bare TiN(100), reaction [C6H6N]* + Si2Cl6 → Cl* + [C6H6N]Si(SiCl3)Cl2 at a full inhibitor layer of aniline (bound by aniline → C6H6N* + ½ H2; 4.5 per nm²), 1.78 nm² cell, gas at 10 Pa
functional: transition-state theory on rev-vdW-DF2//r2SCAN+rVV10
remark: not checked against measurements; a higher saddle may lie on the way; its electronic state is in doubt; other bonds change too; with estimated vibrations
log10 of the net turnover frequency in s⁻¹ at 250 °C, neglecting competing reactions: -24.8
log10 of the net turnover frequency in s⁻¹ at 400 °C, neglecting competing reactions: -19.6
log10 of the net turnover frequency in s⁻¹ at 550 °C, neglecting competing reactions: -16.2

bare W(110), reaction HfCp(NMe2)3 → C11H22HfN3* + H* (by C-H scission; HfCp(NMe2)3 = (cyclopentadienyl)tris(dimethylamido)hafnium) at a full inhibitor layer of (dimethylamino)dimethyl(octyl)silane (bound by SiMe2(nOct)(NMe2) → SiC11H26N* + CH3*; 1.3 per nm²), 1.48 nm² cell, gas at 10 Pa
functional: transition-state theory on rev-vdW-DF2//r2SCAN+rVV10
remark: not checked against measurements; an unconfirmed saddle; assumes that the H is carried off; with estimated vibrations
log10 of the net turnover frequency in s⁻¹ at 150 °C, neglecting competing reactions: -10.9
log10 of the net turnover frequency in s⁻¹ at 250 °C, neglecting competing reactions: -10.2
log10 of the net turnover frequency in s⁻¹ at 350 °C, neglecting competing reactions: -9.7

OH-terminated amorphous HfO2 (6.7 OH nm⁻²), reaction Hf(NMe2)4 → HfC8H24N4(H)* (in which the surface's O-H bond parts, with what it took from the surface in brackets; Hf(NMe2)4 = tetrakis(dimethylamido)hafnium) at a full inhibitor layer of butanoic acid (bound by nPrCOOH + OH* → C4H7O2* + H2O; 5.0 per nm²), less one molecule per cell,, lateral cell area 1.19 nm², under 10 Pa of gas
functional: transition-state theory on r2SCAN+rVV10
remark: not checked against measurements; a product has no bond to the surface, and might desorb; one patch of a glass that a learned potential made; the product can fall back, so it assumes a further step that takes 1 s; with estimated vibrations
log10 of the net turnover frequency in s⁻¹ at 150 °C, neglecting competing reactions: -22.2
log10 of the net turnover frequency in s⁻¹ at 250 °C, neglecting competing reactions: -21.9
log10 of the net turnover frequency in s⁻¹ at 350 °C, neglecting competing reactions: -21.8

OH-terminated amorphous SiO2 (4.1 OH nm⁻²), reaction O-[C10H23Si]* + HfCl4 → O-HfCl3* + [C10H23Si]Cl at a full inhibitor layer of (dimethylamino)dimethyl(octyl)silane (bound by SiMe2(nOct)(NMe2) + H* → SiC10H23* + C2H7N; 2.8 per nm²), lateral cell area 1.45 nm², under 10 Pa of gas
functional: transition-state theory on ωB97M-V//r2SCAN+rVV10
remark: not checked against measurements; an unconfirmed saddle; one patch of a glass that a learned potential made; the slab has a lower form; with estimated vibrations
log10 of the net turnover frequency in s⁻¹ at 150 °C, neglecting competing reactions: -15.6
log10 of the net turnover frequency in s⁻¹ at 250 °C, neglecting competing reactions: -12.9
log10 of the net turnover frequency in s⁻¹ at 350 °C, neglecting competing reactions: -10.9

bare copper(111), reaction HfI4 → HfI3* + I* at a full inhibitor layer of butylphosphonic acid (bound by BuPO3H2 → PC4H10O3* + ½ H2; 5.4 per nm²), less one molecule per cell,, lateral cell area 1.48 nm², under 10 Pa of gas
functional: transition-state theory on rev-vdW-DF2//r2SCAN+rVV10
remark: not checked against measurements; a lower path may exist; from a constrained structure, not a true saddle; the inhibitors move aside, over an unknown barrier; the reference layer relaxed to a lower form; the top may be a constrained point on the way into the layer; with estimated vibrations
log10 of the net turnover frequency in s⁻¹ at 150 °C, neglecting competing reactions: -29.4
log10 of the net turnover frequency in s⁻¹ at 250 °C, neglecting competing reactions: -24.2
log10 of the net turnover frequency in s⁻¹ at 350 °C, neglecting competing reactions: -20.6